Calculated properties

PW91 gives the (0001) facet of C40 vanadium disilicide (6.4 Å slab) a density of states within about 0.2 eV of the Fermi level of 0.812 states/eV per atom.